HoCo2Si2 (I4/mmm) was studied in r2SCAN+rVV10, from the optical spectrum, where its Drude plasma frequency equals 4.12 eV.